Relaxed structures from a DFT study of Pt on Si's site next to interstitial F in Si (Fd-3m)

They can include metastable forms and reference structures, such as a clean host or a free molecule. Learned potentials proposed many of the starting structures, and made any amorphous part.

A periodic cell (FPtSi215, net moment 1 μB), relaxed in HSE06:
217
Lattice="16.3327 0 0 0 0 16.3327 0 -16.3327 0" pbc="T T T"
Si 0.664 -4.772 0.643
Si 14.227 -2.035 0.616
Si 0.69 -15.663 0.689
Si 6.123 -15.662 0.691
Si 11.57 -15.65 0.681
Si 3.407 -12.961 0.699
Si 8.845 -12.933 0.679
Si 14.294 -12.934 0.683
Si 0.682 -10.217 0.68
Si 6.124 -10.205 0.659
Si 11.567 -10.211 0.68
Si 3.399 -7.483 0.659
Si 8.842 -7.481 0.678
Si 14.286 -7.493 0.675
Si 11.556 -4.764 0.672
Si 6.124 -4.747 0.69
Si 3.399 -2.043 0.678
Si 8.843 -2.037 0.687
Si 15.543 -3.439 1.932
Si 10.212 -14.291 2.04
Si 15.654 -14.3 2.042
Si 2.041 -11.584 2.04
Si 7.481 -11.557 2.02
Si 12.931 -11.572 2.04
Si 4.756 -8.854 2.017
Si 15.646 -8.858 2.035
Si 10.199 -8.849 2.035
Si 2.021 -6.142 2.007
Si 7.482 -6.119 2.042
Si 12.909 -6.139 2.029
Si 10.201 -3.404 2.044
Si 12.919 -0.682 2.05
Si 4.755 -14.334 2.077
Si 4.76 -3.385 2.057
Si 2.04 -0.705 2.06
Si 7.481 -0.683 2.06
Si 0.535 -2.081 3.256
Si 14.301 -15.663 3.412
Si 8.846 -15.638 3.408
Si 0.685 -12.946 3.406
Si 6.117 -12.905 3.378
Si 11.574 -12.933 3.403
Si 3.397 -10.207 3.388
Si 8.846 -10.213 3.396
Si 14.292 -10.217 3.403
Si 0.669 -7.491 3.39
Si 6.126 -7.51 3.376
Si 11.558 -7.495 3.399
Si 3.401 -4.806 3.36
Si 8.846 -4.764 3.412
Si 14.254 -4.772 3.385
Si 6.124 -2.034 3.445
Si 11.541 -2.037 3.42
Si 3.414 -15.709 3.478
Si 1.809 -3.552 4.531
Si 7.558 -14.173 4.725
Si 2.028 -8.855 4.75
Si 4.75 -6.174 4.731
Si 15.618 -6.142 4.742
Si 2.055 -14.295 4.777
Si 12.93 -14.302 4.764
Si 4.763 -11.554 4.753
Si 15.651 -11.584 4.763
Si 10.239 -11.542 4.758
Si 7.489 -8.851 4.757
Si 12.932 -8.847 4.757
Si 10.209 -6.128 4.767
Si 7.484 -3.41 4.781
Si 12.916 -3.4 4.764
Si 10.166 -0.676 4.799
Si 15.671 -0.705 4.761
Si 4.901 -0.605 4.869
F 2.564 -2.321 5.286
Si 0.757 -15.709 6.135
Si 11.563 -15.657 6.132
Si 6.222 -15.475 6.096
Si 14.31 -12.961 6.128
Si 3.4 -12.902 6.122
Si 8.892 -12.876 6.131
Si 0.667 -10.207 6.119
Si 6.129 -10.205 6.12
Si 11.598 -10.209 6.126
Si 3.395 -7.511 6.117
Si 8.866 -7.509 6.123
Si 14.27 -7.483 6.121
Si 6.168 -4.868 6.079
Si 0.638 -4.806 6.122
Si 11.55 -4.75 6.13
Si 14.289 -2.043 6.12
Si 8.776 -2.032 6.194
Si 4.196 -1.55 6.917
Si 4.708 -3.698 7.43
Si 10.209 -14.286 7.486
Si 15.688 -14.334 7.477
Si 4.769 -14.23 7.49
Si 2.032 -11.554 7.484
Si 12.942 -11.591 7.483
Si 7.5 -11.545 7.49
Si 4.764 -8.856 7.485
Si 10.232 -8.854 7.486
Si 15.628 -8.854 7.477
Si 2.01 -6.174 7.471
Si 7.515 -6.163 7.495
Si 12.926 -6.104 7.486
Si 10.18 -3.399 7.506
Si 15.668 -3.385 7.481
Si 12.93 -0.685 7.488
Si 7.404 -0.566 7.518
Si 2.148 -0.605 7.623
Pt 5.956 -2.007 8.677
Si 14.302 -15.662 8.844
Si 0.657 -12.905 8.839
Si 14.27 -10.205 8.845
Si 0.654 -7.51 8.848
Si 6.127 -7.502 8.849
Si 11.565 -7.467 8.846
Si 14.301 -4.747 8.845
Si 0.723 -2.034 8.845
Si 11.561 -2.038 8.849
Si 8.847 -15.636 8.875
Si 3.375 -15.475 8.944
Si 6.135 -12.894 8.857
Si 11.574 -12.936 8.852
Si 3.398 -10.205 8.85
Si 8.862 -10.197 8.854
Si 3.357 -4.868 8.89
Si 8.811 -4.748 8.869
Si 7.376 -3.317 10.098
Si 4.796 -0.566 10.126
Si 7.498 -14.255 10.219
Si 12.936 -14.3 10.206
Si 10.22 -11.564 10.211
Si 15.632 -11.557 10.202
Si 4.768 -11.545 10.222
Si 2.035 -8.851 10.211
Si 7.496 -8.845 10.217
Si 12.922 -8.833 10.203
Si 4.774 -6.163 10.237
Si 10.195 -6.111 10.204
Si 15.654 -6.119 10.204
Si 2.06 -3.41 10.205
Si 12.93 -3.395 10.207
Si 10.197 -0.688 10.218
Si 15.672 -0.683 10.203
Si 2.004 -14.173 10.279
Si 6.148 -4.748 11.533
Si 8.804 -2.072 11.525
Si 3.472 -2.032 11.498
Si 11.568 -15.656 11.568
Si 0.686 -15.638 11.567
Si 6.153 -15.636 11.569
Si 3.41 -12.876 11.614
Si 8.861 -12.912 11.582
Si 14.29 -12.933 11.567
Si 0.675 -10.213 11.567
Si 6.132 -10.197 11.583
Si 11.575 -10.201 11.57
Si 3.401 -7.509 11.588
Si 8.852 -7.478 11.573
Si 14.289 -7.481 11.563
Si 0.69 -4.764 11.568
Si 11.563 -4.759 11.563
Si 14.298 -2.037 11.565
Si 4.764 -14.285 12.93
Si 10.212 -14.293 12.933
Si 15.651 -14.291 12.933
Si 7.489 -11.564 12.941
Si 12.931 -11.571 12.928
Si 10.208 -8.845 12.93
Si 15.647 -8.849 12.92
Si 2.045 -6.128 12.93
Si 7.483 -6.111 12.917
Si 12.923 -6.123 12.92
Si 4.784 -3.399 12.901
Si 10.179 -3.398 12.901
Si 15.655 -3.404 12.923
Si 2.078 -0.676 12.888
Si 7.496 -0.688 12.918
Si 12.931 -0.681 12.928
Si 2.037 -11.542 12.961
Si 4.765 -8.854 12.954
Si 3.411 -15.657 14.285
Si 8.847 -15.656 14.29
Si 14.292 -15.65 14.292
Si 0.682 -12.933 14.296
Si 6.131 -12.936 14.296
Si 11.571 -12.93 14.292
Si 3.405 -10.209 14.319
Si 8.849 -10.201 14.296
Si 14.291 -10.211 14.289
Si 0.677 -7.495 14.28
Si 6.125 -7.467 14.287
Si 11.567 -7.483 14.289
Si 8.842 -4.759 14.284
Si 14.284 -4.764 14.278
Si 3.409 -4.75 14.272
Si 0.698 -2.037 14.262
Si 6.127 -2.038 14.282
Si 11.537 -2.041 14.259
Si 12.925 -8.851 15.647
Si 7.481 -8.833 15.643
Si 4.764 -6.104 15.648
Si 10.198 -6.123 15.645
Si 15.64 -6.139 15.63
Si 2.042 -3.4 15.637
Si 12.886 -3.407 15.608
Si 15.661 -0.682 15.64
Si 2.042 -14.302 15.651
Si 7.485 -14.3 15.658
Si 12.932 -14.291 15.654
Si 4.761 -11.591 15.664
Si 10.207 -11.57 15.652
Si 15.651 -11.572 15.652
Si 2.036 -8.847 15.653
Si 7.485 -3.396 15.651
Si 4.767 -0.685 15.652
Si 10.207 -0.681 15.653

A periodic cell (FPtSi215, charge -1), relaxed in HSE06:
217
Lattice="16.3327 0 0 0 0 16.3327 0 -16.3327 0" pbc="T T T"
Si 6.125 -15.655 0.687
Si 11.552 -15.656 0.693
Si 0.665 -15.647 0.663
Si 3.403 -12.926 0.677
Si 8.841 -12.947 0.7
Si 14.283 -12.93 0.682
Si 0.679 -10.206 0.678
Si 6.124 -10.233 0.703
Si 11.567 -10.215 0.687
Si 3.405 -7.481 0.671
Si 8.849 -7.507 0.682
Si 14.293 -7.487 0.681
Si 0.689 -4.761 0.671
Si 6.123 -4.764 0.683
Si 11.576 -4.767 0.687
Si 3.403 -2.041 0.676
Si 8.844 -2.042 0.691
Si 14.296 -2.039 0.669
Si 4.757 -14.29 2.041
Si 15.64 -14.293 2.039
Si 2.037 -11.568 2.039
Si 4.762 -8.846 2.037
Si 15.65 -8.849 2.043
Si 2.045 -6.125 2.036
Si 7.487 -6.148 2.02
Si 12.929 -6.134 2.047
Si 4.768 -3.393 2.048
Si 10.21 -3.41 2.043
Si 15.64 -3.409 2.02
Si 2.014 -0.678 2.011
Si 12.926 -0.691 2.034
Si 10.184 -14.314 2.074
Si 7.475 -11.602 2.075
Si 12.92 -11.578 2.05
Si 10.204 -8.863 2.052
Si 7.478 -0.685 2.058
Si 3.357 -15.642 3.36
Si 14.27 -15.649 3.398
Si 6.123 -12.975 3.449
Si 0.665 -12.924 3.395
Si 11.554 -12.94 3.413
Si 3.402 -10.205 3.396
Si 8.841 -10.225 3.416
Si 14.283 -10.211 3.402
Si 0.683 -7.486 3.398
Si 6.123 -7.487 3.399
Si 11.565 -7.497 3.407
Si 3.4 -4.761 3.397
Si 8.842 -4.796 3.37
Si 14.294 -4.768 3.399
Si 0.644 -2.035 3.368
Si 6.12 -2.04 3.428
Si 11.569 -2.044 3.404
Si 8.834 -15.684 3.453
Si 1.979 -3.413 4.712
Si 7.526 -3.426 4.73
Si 4.698 -0.654 4.721
Si 7.452 -14.369 4.849
Si 2.024 -14.28 4.752
Si 12.904 -14.305 4.777
Si 4.756 -11.566 4.761
Si 10.186 -11.596 4.784
Si 15.64 -11.568 4.764
Si 12.92 -8.859 4.768
Si 2.042 -8.845 4.761
Si 7.482 -8.849 4.766
Si 4.768 -6.12 4.764
Si 10.208 -6.127 4.758
Si 15.648 -6.135 4.761
Si 12.931 -3.412 4.758
Si 10.19 -0.739 4.798
Si 15.632 -0.678 4.751
Si 3.305 -2.023 6.031
Si 11.535 -15.664 6.139
Si 0.652 -15.636 6.108
Si 3.35 -12.88 6.113
Si 14.27 -12.927 6.121
Si 0.663 -10.19 6.119
Si 6.124 -10.213 6.127
Si 11.555 -10.218 6.128
Si 3.406 -7.482 6.121
Si 8.841 -7.479 6.124
Si 14.292 -7.499 6.121
Si 0.669 -4.768 6.12
Si 11.593 -4.791 6.124
Si 6.135 -4.736 6.099
Si 8.813 -2.11 6.145
Si 14.281 -2.041 6.121
Si 5.97 -15.696 6.194
Si 8.839 -12.97 6.156
Pt 7.587 -0.531 7.34
Si 4.691 -3.35 7.36
Si 10.211 -14.299 7.541
Si 15.633 -14.28 7.483
Si 4.689 -14.228 7.465
Si 7.479 -11.58 7.49
Si 12.935 -11.554 7.495
Si 2.01 -11.536 7.484
Si 4.764 -8.846 7.483
Si 10.2 -8.849 7.488
Si 15.659 -8.831 7.486
Si 2.059 -6.106 7.482
Si 7.477 -6.113 7.487
Si 12.947 -6.143 7.483
Si 10.24 -3.418 7.452
Si 15.645 -3.4 7.48
Si 2.009 -0.661 7.465
Si 12.921 -0.68 7.486
Si 5.835 -1.521 8.284
Si 3.31 -15.563 8.825
Si 14.281 -15.648 8.846
Si 0.647 -12.9 8.84
Si 6.119 -12.944 8.848
Si 3.401 -10.202 8.847
Si 8.845 -10.217 8.849
Si 14.302 -10.195 8.845
Si 0.693 -7.469 8.841
Si 6.133 -7.488 8.845
Si 11.599 -7.518 8.844
Si 8.955 -4.842 8.826
Si 14.289 -4.763 8.845
Si 3.426 -4.717 8.823
Si 0.67 -2.031 8.836
Si 11.556 -2.038 8.844
Si 8.825 -15.637 8.887
Si 11.583 -12.917 8.851
F 6.78 -2.66 9.435
Si 4.712 -0.567 10.129
Si 12.932 -14.284 10.218
Si 1.984 -14.245 10.217
Si 7.529 -14.25 10.224
Si 4.767 -11.57 10.201
Si 10.213 -11.567 10.217
Si 15.643 -11.551 10.215
Si 7.489 -8.853 10.211
Si 12.948 -8.857 10.217
Si 2.049 -8.833 10.205
Si 10.262 -6.181 10.23
Si 4.783 -6.103 10.188
Si 15.661 -6.115 10.203
Si 2.047 -3.385 10.19
Si 12.926 -3.395 10.202
Si 15.645 -0.675 10.206
Si 10.23 -0.638 10.205
Si 7.774 -3.626 10.426
Si 6.141 -15.63 11.527
Si 3.435 -2.016 11.511
Si 11.587 -15.653 11.588
Si 0.67 -15.648 11.574
Si 3.402 -12.926 11.566
Si 8.843 -12.895 11.6
Si 14.296 -12.928 11.575
Si 0.69 -10.199 11.567
Si 6.123 -10.209 11.572
Si 11.578 -10.213 11.575
Si 3.414 -7.464 11.557
Si 8.862 -7.512 11.581
Si 14.306 -7.484 11.567
Si 0.692 -4.751 11.558
Si 6.156 -4.823 11.628
Si 11.592 -4.771 11.576
Si 8.951 -2.016 11.634
Si 14.289 -2.039 11.569
Si 4.772 -14.297 12.917
Si 10.208 -14.286 12.93
Si 15.649 -14.29 12.942
Si 2.046 -11.565 12.93
Si 12.93 -11.576 12.94
Si 10.22 -8.863 12.948
Si 4.766 -8.837 12.924
Si 15.66 -8.846 12.931
Si 2.047 -6.115 12.921
Si 12.949 -6.13 12.936
Si 4.784 -3.382 12.905
Si 15.661 -3.397 12.922
Si 2.064 -0.679 12.906
Si 7.477 -0.681 12.913
Si 12.943 -0.676 12.944
Si 7.488 -11.548 12.954
Si 7.515 -6.174 12.98
Si 10.258 -3.421 12.978
Si 8.841 -15.652 14.282
Si 3.409 -15.649 14.283
Si 14.29 -15.649 14.303
Si 0.684 -12.926 14.292
Si 6.124 -12.931 14.289
Si 11.565 -12.936 14.302
Si 3.406 -10.201 14.287
Si 8.85 -10.211 14.315
Si 14.294 -10.209 14.292
Si 0.688 -7.481 14.286
Si 6.128 -7.514 14.321
Si 11.578 -7.489 14.296
Si 3.415 -4.75 14.268
Si 8.861 -4.772 14.315
Si 14.306 -4.761 14.29
Si 0.696 -2.035 14.273
Si 6.133 -2.038 14.291
Si 11.595 -2.038 14.32
Si 2.044 -14.29 15.648
Si 4.763 -11.568 15.648
Si 2.043 -8.844 15.649
Si 4.766 -6.116 15.644
Si 2.051 -3.399 15.639
Si 15.657 -0.681 15.637
Si 7.482 -14.295 15.654
Si 12.919 -14.297 15.665
Si 10.204 -11.583 15.67
Si 15.65 -11.571 15.655
Si 7.489 -8.873 15.679
Si 12.932 -8.853 15.658
Si 10.219 -6.138 15.668
Si 15.659 -6.126 15.651
Si 7.488 -3.403 15.658
Si 12.944 -3.41 15.661
Si 4.766 -0.678 15.65
Si 10.198 -0.683 15.654
